Simulation summary

1. Ga$_3$Hg$_3$Sb$_2$AsTe$_3$ in Cm: HISS+SOC (remark: doubtful: it includes the strain energy of another functional's geometry) excess enthalpy over a mechanical mixture of R3m HgGaSbTe and R3m HgGaAsTe -1.453 meV atom⁻¹